DFT results

1. the reaction CH3CH2I* → C2H5* + I* on Ru(0001) precovered with 3.1 Me-amd per nm², 1.59 nm² cell, Me-amd: N,N'-dimethylacetamidinate: RPBE//rev-vdW-DF2 (remark: the clean surface's cell may differ in width) transition-state destabilization relative to the clean surface, both energies referenced to the gas (positive = less stable) 2.15 eV